Calculated properties

formula & case & functional & remark & effective two-electron correlation energy (U_eff) [eV] \\
\hline
N on O's site in amorphous InGaZnO4 (cooled at 270 K/ps) & at an O site originally bonded to Ga at 1.83 Å, Ga at 1.99 Å, In at 2.21 Å, In at 2.45 Å & r2SCAN meta-GGA & a learned potential made the glass; not checked against measurements, and a related check on crystals missed; a single hole may be bound too weakly; one site in one model; may include the glass's own relaxation & 0.02 \\